CaIrZnIn (Cmc21, no. 36); r2SCAN meta-GGA; magnitude of the Ir quadrupole coupling constant 126 MHz; highest NQR transition frequency for Ir 70.5 MHz
La2IrAuGa (P21/m, no. 11); r2SCAN meta-GGA; magnitude of the Au quadrupole coupling constant 284 MHz; highest NQR transition frequency for Au 142 MHz
Sr2PtIrN2 (Pmmm, no. 47); r2SCAN meta-GGA; magnitude of the Ir quadrupole coupling constant 1113 MHz; highest NQR transition frequency for Ir 557 MHz
Rb2HgCdBr6 (C2/m, no. 12); r2SCAN+rVV10; magnitude of the Hg quadrupole coupling constant 203 MHz; highest NQR transition frequency for Hg 105 MHz
RbIrTe2 (R-3m, no. 166); r2SCAN+rVV10; magnitude of the Ir quadrupole coupling constant 202 MHz; highest NQR transition frequency for Ir 101 MHz
Rb2HgMnBr6 (C2/m); r2SCAN+U+rVV10; magnitude of the Hg quadrupole coupling constant 124 MHz; highest NQR transition frequency for Hg 62.5 MHz; Mn quadrupolar asymmetry parameter ηQ 0.35
NiAuZn (I4mm, no. 107); r2SCAN meta-GGA; magnitude of the Au quadrupole coupling constant 77.6 MHz; highest NQR transition frequency for Au 38.8 MHz
TiRuIr2 (P4/mmm, no. 123); r2SCAN meta-GGA; magnitude of the Ru quadrupole coupling constant 9.42 MHz; highest NQR transition frequency for Ru 2.83 MHz; electric field gradient Vzz at Ir 6.51 ×10²¹ V/m²; Ir quadrupolar asymmetry parameter ηQ 0.74; magnitude of the Ir quadrupole coupling constant 129 MHz; highest NQR transition frequency for Ir 70.0 MHz
SrIrCu2 (R-3m); r2SCAN meta-GGA; magnitude of the Ir quadrupole coupling constant 286 MHz; highest NQR transition frequency for Ir 143 MHz
CoIr (Pmmn, no. 59); r2SCAN meta-GGA; magnitude of the Ir quadrupole coupling constant 113 MHz; highest NQR transition frequency for Ir 64.9 MHz
Bi2HgF12 (P-1, no. 2); r2SCAN+rVV10; magnitude of the Hg quadrupole coupling constant 92.3 MHz; highest NQR transition frequency for Hg 46.4 MHz
BaAuGa2 (R-3m, no. 166); r2SCAN meta-GGA; magnitude of the Au quadrupole coupling constant 267 MHz; highest NQR transition frequency for Au 134 MHz
NiIr2 (Immm, no. 71); r2SCAN meta-GGA; magnitude of the Ir quadrupole coupling constant 118 MHz; highest NQR transition frequency for Ir 59.1 MHz
Ba2Pt3AuBi4 (P-4m2); r2SCAN+rVV10; magnitude of the Au quadrupole coupling constant 59.7 MHz; highest NQR transition frequency for Au 29.8 MHz
Sc3Au2In3 (P-62m); r2SCAN meta-GGA; magnitude of the Au quadrupole coupling constant 97.5 MHz; highest NQR transition frequency for Au 48.8 MHz
CaAu2F8 (P4/mcc, no. 124); r2SCAN meta-GGA; magnitude of the Au quadrupole coupling constant 287 MHz; highest NQR transition frequency for Au 144 MHz
GdOs2Al2B (P4/mmm, no. 123); r2SCAN meta-GGA; magnitude of the Os quadrupole coupling constant 438 MHz; highest NQR transition frequency for Os 249 MHz
TiIrP (Pnma, no. 62); r2SCAN meta-GGA; magnitude of the Ir quadrupole coupling constant 78.5 MHz; highest NQR transition frequency for Ir 44.4 MHz
SrAu (Cmcm, no. 63); r2SCAN meta-GGA; magnitude of the Au quadrupole coupling constant 167 MHz; highest NQR transition frequency for Au 88.0 MHz
Cu2IrIn (P4/mmm, no. 123); r2SCAN meta-GGA; magnitude of the Ir quadrupole coupling constant 236 MHz; highest NQR transition frequency for Ir 118 MHz
CsHgI2F (P21/m, no. 11); r2SCAN+rVV10; magnitude of the Hg quadrupole coupling constant 319 MHz; highest NQR transition frequency for Hg 160 MHz
MgZr2Au (P4mm, no. 99); r2SCAN meta-GGA; magnitude of the Au quadrupole coupling constant 97.5 MHz; highest NQR transition frequency for Au 48.7 MHz
Ba3CaIr2O9 (P-3m1, no. 164); r2SCAN meta-GGA; magnitude of the Ir quadrupole coupling constant 65.8 MHz; highest NQR transition frequency for Ir 32.9 MHz
Cs2HgTe2 (I4/mmm, no. 139); r2SCAN+rVV10; magnitude of the Hg quadrupole coupling constant 637 MHz; highest NQR transition frequency for Hg 318 MHz
Ca2Au2Bi (P4/mbm, no. 127); r2SCAN+rVV10; magnitude of the Au quadrupole coupling constant 253 MHz; highest NQR transition frequency for Au 139 MHz
Ba2Sr2Au (P4/mmm); r2SCAN meta-GGA; magnitude of the Au quadrupole coupling constant 119 MHz; highest NQR transition frequency for Au 59.5 MHz
Sc2IrSn (P4/mmm, no. 123); r2SCAN meta-GGA; magnitude of the Ir quadrupole coupling constant 62.3 MHz; highest NQR transition frequency for Ir 31.2 MHz
ScAuSn (P63mc, no. 186); r2SCAN meta-GGA; magnitude of the Au quadrupole coupling constant 43.9 MHz; highest NQR transition frequency for Au 22.0 MHz
LaIrSiP (P4/nmm, no. 129); r2SCAN meta-GGA; magnitude of the Ir quadrupole coupling constant 13.0 MHz; highest NQR transition frequency for Ir 6.50 MHz; electric field gradient Vzz at Si 0.41 ×10²¹ V/m²
PdAuBi (I4mm); r2SCAN meta-GGA; magnitude of the Au quadrupole coupling constant 124 MHz; highest NQR transition frequency for Au 62.2 MHz
Cs2OsBr2Cl4 (I4/mmm, no. 139); r2SCAN+rVV10; magnitude of the Os quadrupole coupling constant 748 MHz; highest NQR transition frequency for Os 376 MHz; Br quadrupolar asymmetry parameter ηQ 0.27
MgVO3 (P-1, no. 2); r2SCAN+U; magnitude of the V quadrupole coupling constant 4.76 MHz; highest NQR transition frequency for V 0.989 MHz